DFT results

1. YSc7N8 (space group P2/m), -4.5% biaxial strain in the (001) plane: DFT (PBEsol) lattice constant a 5.287 Å, b-axis lattice constant 3.051 Å, c 10.80 Å, crystal density 4.981 g/cm³, avg. NN distance r<sub>NN</sub> 2.189 Å, min. Y–1NN distance 2.271 Å
2. WMoS4, sheet, +0.5% uniaxial strain in its plane, at right angles to a shortest lattice vector: DFT (PBEsol) lattice constant a 3.143 Å, b-axis lattice constant 5.680 Å, avg. NN distance r<sub>NN</sub> 2.402 Å, vertical height h between the lowest and highest atoms 3.461 Å, min. Mo–1NN distance 2.374 Å, maximum first-shell Mo–neighbour separation r<sub>max</sub> 2.751 Å
3. ordered NbAs<sub>0.5</sub>P<sub>0.5</sub> (space group Cc), -0.8% biaxial strain in the (001) plane: DFT (r2SCAN) lattice constant a 9.533 Å, b-axis lattice constant 9.532 Å, c 6.306 Å, crystal density 7.303 g/cm³, avg. NN distance r<sub>NN</sub> 2.548 Å, min. Nb–1NN distance 2.526 Å
4. HfZrTiN<sub>3</sub> (space group P3m1), -0.8% biaxial strain in the (0001) plane: DFT (r2SCAN) lattice constant a 3.133 Å, c 15.48 Å, crystal density 9.075 g/cm³, avg. NN distance r<sub>NN</sub> 2.206 Å, min. N–1NN distance 2.147 Å, maximum first-shell N–neighbour separation r<sub>max</sub> 2.302 Å
5. TaPtS<sub>4</sub> (space group P2/m): PBE+D3(BJ) lattice constant a 5.489 Å, b-axis lattice constant 3.495 Å, c 5.971 Å, crystal density 7.310 g/cm³, avg. NN distance r<sub>NN</sub> 2.425 Å, interaxial angle β in the conventional cell 90.49 degrees
6. ZrAl (space group P4/mmm), -1.6% uniaxial strain along [001]: DFT (r2SCAN) lattice constant a 3.053 Å, c 4.098 Å, crystal density 5.139 g/cm³, avg. NN distance r<sub>NN</sub> 2.976 Å, min. Zr–1NN distance 2.976 Å, maximum first-shell Zr–neighbour separation r<sub>max</sub> 3.053 Å [lab value: unstrained ZrAl (Cmcm): density = 5.02 g/cm³ (X-ray density, Guinier X-ray diffraction)]
7. ordered Zr<sub>0.25</sub>Ti<sub>0.75</sub>GeSi (space group C2), -0.5% uniaxial strain along [001]: DFT (r2SCAN) lattice constant a 8.546 Å, b-axis lattice constant 5.003 Å, c 8.714 Å, crystal density 5.685 g/cm³, avg. NN distance r<sub>NN</sub> 2.573 Å, min. Ti–1NN distance 2.578 Å
8. CoAl<sub>6</sub> (space group I4/mmm): DFT (PBEsol) lattice constant a 2.782 Å, c 26.73 Å, crystal density 3.545 g/cm³, avg. NN distance r<sub>NN</sub> 2.640 Å
9. ordered NiGe<sub>0.5</sub>Si<sub>0.5</sub> (space group Pmm2), +0.8% uniaxial strain along [100]: DFT (PBE) lattice constant a 3.164 Å, b-axis lattice constant 3.311 Å, c 4.800 Å, crystal density 7.203 g/cm³, avg. NN distance r<sub>NN</sub> 2.367 Å, min. Si–1NN distance 2.335 Å
10. KNbO3 (space group Pm-3m): DFT (PBE) lattice constant a 4.026 Å, crystal density 4.582 g/cm³, avg. NN distance r<sub>NN</sub> 2.180 Å, min. O–1NN distance 2.013 Å, maximum first-shell O–neighbour separation r<sub>max</sub> 2.013 Å [lab value: a = 4.01 Å (perovskite), density = 4.634 g/cm³ (cubic perovskite, calculated from crystal structure)]
11. LiMn<sub>2</sub>HgF<sub>7</sub> (space group Imma): PBE+U lattice constant a 7.525 Å, b-axis lattice constant 7.605 Å, c 10.69 Å
12. Fe<sub>2</sub>RhCo (space group Cmmm): DFT (PBEsol) lattice constant a 5.729 Å, b-axis lattice constant 11.66 Å, c 2.866 Å, crystal density 9.491 g/cm³, avg. NN distance r<sub>NN</sub> 2.467 Å, min. Rh–1NN distance 2.528 Å
13. InB<sub>7</sub>N<sub>8</sub> (space group Amm2): rev-vdW-DF2 lattice constant a 2.595 Å, b-axis lattice constant 13.18 Å, c 9.367 Å, crystal density 3.135 g/cm³, avg. NN distance r<sub>NN</sub> 1.482 Å
14. ordered TiVSi<sub>1.5</sub>Ge<sub>0.5</sub> (space group Pm): DFT (r2SCAN) lattice constant a 4.907 Å, b-axis lattice constant 3.641 Å, c 6.358 Å, crystal density 5.184 g/cm³, avg. NN distance r<sub>NN</sub> 2.459 Å, interaxial angle β in the conventional cell 91.42 degrees
15. TaVH (space group Cm), +0.5% biaxial strain in the (001) plane: DFT (PBEsol) lattice constant a 4.625 Å, b-axis lattice constant 3.238 Å, c 4.446 Å, crystal density 11.62 g/cm³, avg. NN distance r<sub>NN</sub> 1.830 Å, min. H–1NN distance 1.770 Å
16. Ge3Si3N8 (space group P-6): DFT (PBE) lattice constant a 7.886 Å, c 3.015 Å, crystal density 4.236 g/cm³, avg. NN distance r<sub>NN</sub> 1.775 Å, min. Si–1NN distance 1.742 Å, maximum first-shell Si–neighbour separation r<sub>max</sub> 1.766 Å